DFT results

[LDA on r²SCAN+rVV10 geometries] (0001)-oriented wurtzite Al₀.₆₇Sc₀.₃₃N between shorted (111)-oriented platinum electrodes, film 8 cation layers thick, zigzag-chain ordering of the rarer cation, fcc Pt coherently strained to the film, abrupt monodomain model, top electrode's interface-facing metal layer fully substituted by Al, P pointing away from the bottom interface (remark: the same calculation in HSE06 missed its lab check; an electrode reconstructed): electron barrier (interface that the polarization points away from) = 1.43 eV, electron barrier (interface that the polarization points toward) = 1.03 eV, hole barrier (interface that the polarization points away from) = 1.24 eV, hole barrier (interface that the polarization points toward) = 1.64 eV
[PBEsol with a finer k-mesh on r²SCAN+rVV10 geometries] polar Pca2_1 Hf₀.₅Zr₀.₅O₂(001) slab between the N faces of two TiN(111) electrodes shorted together, film of 8 cation layers, ordered alloy, rock-salt TiN strained to the film lattice, abrupt monodomain model, polarization zero in cubic fluorite, O deficit of 1/2 per outermost cation at the top interface, polarization pointing away from the top interface (remark: the same calculation in HSE06 missed its lab check): electron barrier (interface that the polarization points away from) = 2.18 eV, electron barrier (interface that the polarization points toward) = 3.93 eV, hole barrier (interface that the polarization points away from) = 1.93 eV, hole barrier (interface that the polarization points toward) = 0.19 eV